Simulation summary

With PBEsol on HSE06 geometries, we obtain for a Ge–Fe defect pair (Ge_{Ga}–Fe_{Ga}) in β-gallia (q = +1, S = 5/2, 4-fold and 6-fold coordinated Ga sites with mean O–Ga distances of 1.84 and 2.00 Å, approximate C1 symmetry) a summed spin population Σρ(Fe) of 4.05 electrons, a summed spin population Σρ(Ga) of 0.06 electrons, a summed spin population Σρ(Ge) of 0.00 electrons and a summed spin population Σρ(O) of 0.88 electrons. With r2SCAN on HSE06 geometries, we obtain for a Fe atom occupying a Si lattice site in zinc blende Si0.5Ge0.5 (ordered alloy, charge state -2, spin S = 2, near-Td) a summed spin population Σρ(Fe) of 3.71 electrons, a summed spin population Σρ(Ge) of 0.50 electrons and a summed spin population Σρ(Si) of -0.21 electrons. Calculations on Fe on Ge's site in diamond-cubic Ge (space group Fd-3m) (at the measured lattice, charge -2, spin 2, about D2d symmetry) with DD-PBE0 on HSE06 geometries yield a summed spin population Σρ(Fe) of 3.22 electrons and a summed spin population Σρ(Ge) of 0.78 electrons. Calculations on a Fe atom occupying a Mg lattice site in rock salt magnesia (Q = +2, spin-2 state, approximately tetragonal D4h symmetry) with HSE06 hybrid DFT yield a summed spin population Σρ(Fe) of 3.64 electrons, a summed spin population Σρ(Mg) of 0.03 electrons and a summed spin population Σρ(O) of 0.33 electrons.